Simulation summary

- tetragonal GaPd₂SrZn [I4̄m2], neutral oxygen at an interstitial site, 25 atoms/cell: HSE06 DOS within ~0.4 eV of EF 0.326 states/eV per atom
- tetragonal AgHfZr₄ [P4/mmm], neutral carbon at an interstitial site, 24 atoms/cell: r2SCAN DOS within ~0.4 eV of EF 0.929 states/eV per atom